compound	case	theory	remark	gallium-69 hyperfine parameter along the principal axis of weakest coupling [MHz]	⁶⁹Ga principal hyperfine coupling constant (second largest in magnitude) [MHz]	⁶⁹Ga A-tensor eigenvalue of largest magnitude [MHz]
wurtzite GaN	B_Ga-Beᵢ pair, charge +1, spin 1/2, about Cs symmetry, nucleus: Ga with 4 N at 1.91 to 2.11 Å and 1 Be at 2.54 Å, 3.45 Å from the atom with the most spin, mean of 2 alike	HSE	this charge is never the stable one; the isotropic part lacks core polarization	22.7	23.6	28.7